Computed values

Formula	Space group	Case	Functional	Remark	Specific surface energy [J/m²]
Cu4Cd2Zn	R-3	(02-21) surface	r²SCAN	-	1.28
Dy9S8F11	C2/m	(021) surface	r2SCAN+rVV10	-	1.02
HfZnGa2(211)	P4/mmm	-	r²SCAN	-	1.43
LuBi3O6(011)	P2_1/c	-	r²SCAN	perhaps lowered by a distortion	0.47
Ba2ZrNbO6(100)	Fm-3m	-	r²SCAN	-	1.20
Ge3SbTe2	P-3m1	(0001) surface	r2SCAN+rVV10	-	0.42
TiV2O7(100)	Pa-3	-	r²SCAN	-	0.39
ErHf3Ru4(321)	Im-3m	-	r²SCAN	-	2.54
YTaIr2Sb2(103)	I-42d	-	r²SCAN	-	1.74
Cu6BeAl(111)	Fm-3m	-	r²SCAN	-	1.53
Ti5PS4(20-25)	P-6m2	-	PBEsol	-	1.81
Mg2GaSbN4(032)	Pc	-	r²SCAN	-	1.58
KGaGeAs2	R3m	(11-20) surface	r2SCAN+rVV10	-	0.81
LaNdAl2O6(02-21)	R32	-	r²SCAN	-	1.63
RaZrS3(120)	Pnma	-	r2SCAN+rVV10	-	0.75
Mg4P6N12Te(21-30)	P6_3mc	-	r²SCAN	perhaps lowered by a distortion	1.33
ZnSc4Ge3O4(104)	P-4m2	-	PBEsol	-	1.10
Cd2SbAs3	C2	(110) surface	r2SCAN+rVV10	-	0.60
ScMo3O7(OH)	P6_3mc	(0001)-oriented surface	r2SCAN+U	may be polar	1.28
K3NaBe2F8(0001)	P-3m1	alternative termination	r²SCAN	may be polar	1.17
K3NaMg2Si2O8(101)	Pca2_1	-	r2SCAN+rVV10	-	0.86
CsTaAs2(101)	I-42d	-	r²SCAN	perhaps lowered by a distortion	0.55
Ca4Tb2Pb2CO(201)	P4/mmm	-	r²SCAN	-	1.12
Li2MgGa(100)	P4/nmm	-	r²SCAN	-	0.82